{"compound": "Rb2TiClBr5", "space_group": "I4mm", "method": "r2SCAN", "remark": "doubtful", "CBM effective mass [m0]": 2.10}
{"compound": "GdAgOSe", "space_group": "P4/nmm", "method": "HSE06", "largest on-site spin moment [Bohr magnetons]": 6.850}
{"compound": "K2CaI4", "space_group": "I4/mmm", "method": "PET-MAD-S 1.6+D3(BJ) (machine-learned potential)", "lowest q = 0 optical phonon frequency ν_opt (minus sign if imaginary) [1/cm]": -29.83}
{"compound": "Mn4C3O", "space_group": "#65", "method": "HSE06", "D(E) averaged from about 0.2 eV below to about 0.2 eV above EF [states/eV per atom]": 0.174, "spin polarisation near the Fermi level [%]": 38.73, "largest on-site spin moment [Bohr magnetons]": 3.511}
{"compound": "In4Al2P5As", "space_group": "#156", "system": "biaxially strained by +0.8% in the (0001) plane", "method": "PBEsol", "orientationally averaged effective hole mass (harmonic average) [m0]": 0.201, "strain energy Es [meV/atom]": 1.412, "mean biaxial stress (tension positive) [GPa]": 1.162}
{"compound": "Pt3Mn4", "space_group": "#146", "method": "PBEsol", "remark": "not the ground state", "elastic stiffness c13 [GPa]": 82.29, "elastic stiffness c33 [GPa]": 255.1, "elastic stiffness c44 [GPa]": 56.43, "largest on-site spin moment [Bohr magnetons]": 3.543, "νH": 0.317, "vL (polycrystal) [km s⁻¹]": 4.155}
{"compound": "CuAgSiSSe2", "space_group": "#4", "method": "HSE06", "calculated bandgap [eV]": 1.95}
{"compound": "Pd3Ni4", "space_group": "#44", "system": "spin-unpolarized", "method": "r2SCAN", "remark": "doubtful: it includes the strain energy of another functional's geometry", "energy with respect to the ferromagnetically initialized state [meV per Ni atom]": 164.0}
{"compound": "K2InGaSb2", "space_group": "#8", "method": "HSE06", "calculated bandgap [eV]": 0.36}
{"compound": "MnCoAl4O8", "space_group": "#216", "method": "PBEsol", "remark": "not the ground state", "bulk elastic modulus [GPa]": 200}
{"compound": "W6Cu7", "space_group": "R-3m", "method": "optB88-vdW", "D(E) averaged from about 0.4 eV below to about 0.4 eV above EF [states/eV per atom]": 0.723}
{"compound": "RbMgAgTe2", "space_group": "#67", "method": "r2SCAN", "cell volume per atom [Å³/atom]": 34.9}
{"compound": "Na2MgZrSeS3", "space_group": "#12", "system": "C2/m ordering, 50% unlike pairs", "method": "BEEF-vdW", "remark": "doubtful: it includes the strain energy of another functional's geometry", "enthalpy of formation [eV atom⁻¹]": -1.47}
{"compound": "BaCa3O4", "space_group": "#221", "method": "HSE06", "cell volume per atom [Å³/atom]": 16.1}
{"compound": "FeB-type ZrGe", "system": "at 2 GPa", "method": "r2SCAN", "distance from Ge to its farthest first-shell neighbor [Å]": 3.032, "relative volume variation [%]": -1.455}
{"compound": "VRuCu2", "space_group": "#123", "method": "PBEsol", "enthalpy of formation [eV atom⁻¹]": 0.01}